First-principles data

1. Ba2PtSb2 (space group C2/m): r2SCAN+rVV10 net magnetization 0.00 μB per atom